LDA run on MoSe4Ta in #6, 2D sheet, 2 layers finished: calculated electronic band gap = 0.00 eV
LDA run on Zr3GaN in Cmcm finished: calculated electronic band gap = 0.00 eV
SG4 run on Mg2Ru2Sn in P4/mbm, (100) surface, 6.6 Å film finished: calculated electronic band gap = 0.00 eV
PBEsol run on CuPd5Re2 in #139 finished: calculated electronic band gap = 0.00 eV
HSE06 run on Pt4Rh4Ru, thin film exposing the (100) face, about 8 Å thick (on the ordered crystal's own axes) finished: calculated electronic band gap = 0.00 eV
BEEF-vdW run on AlAs2B4PSb2 in #44 finished: calculated electronic band gap = 0.81 eV
HSE06 run on Bi2InPd6 in #189 finished: calculated electronic band gap = 0.00 eV
HSE12 run on MnPd3Al4 in P4/mmm finished: calculated electronic band gap = 0.00 eV
HSE12s run on Sc2Ir6B in Fm-3m, (111) surface, 9.2 Å film finished: calculated electronic band gap = 0.00 eV
HSE06 run on Al7In6 (10-11) surface in #166, 4.8 Å film finished: calculated electronic band gap = 0.00 eV
HSE06 run on GdO2 (010) surface in #12, 5.8 Å film finished: calculated electronic band gap = 3.61 eV
HSE06 run on Au3Bi2In in #63 finished: calculated electronic band gap = 0.00 eV
HSE06 run on Pt in P63/mmc, (0001) surface, 11.5 Å film finished: calculated electronic band gap = 0.00 eV; vs observed: bulk Pt (Fm-3m): band gap = 0 eV (a metal, no gap)
HSE06 run on Fe2Hf3Si4 in C2/m, (010) surface, 5.8 Å film finished: calculated electronic band gap = 0.00 eV
HSE06 run on AuCu2Sn4, (0001) film, about 9 Å thick (on the ordered crystal's own axes), with Bi for the outermost Sn finished: calculated electronic band gap = 0.00 eV
MGGAC run on CNb2Se2 in #166, 2D sheet, 2 layers finished: calculated electronic band gap = 0.00 eV
HSE06 run on VRu3 in Cmcm finished: calculated electronic band gap = 0.00 eV
GW (G0W0 from r2SCAN) run on okayamalite (B2Ca2O7Si) finished: calculated electronic band gap = 8.52 eV
HSE06 run on Br3LiSn (010) surface in #11, 6.5 Å film finished: calculated electronic band gap = 3.12 eV
HSE06 run on AlAuTi (110) surface in #216, 12.8 Å film finished: calculated electronic band gap = 0.19 eV
HSE12 run on Ag6Pt5 in #12 finished: calculated electronic band gap = 0.00 eV
HSE06 run on HfAuAg in P4/mmm, (110) surface, 9.9 Å film finished: calculated electronic band gap = 0.00 eV
r2SCAN run on NbO8TiW2, thin film exposing the (010) face, about 10 Å thick (on the ordered crystal's own axes) finished: calculated electronic band gap = 0.00 eV
HSEsol run on AlIn3N3P (010) surface in #8, 10.7 Å film finished: calculated electronic band gap = 0.83 eV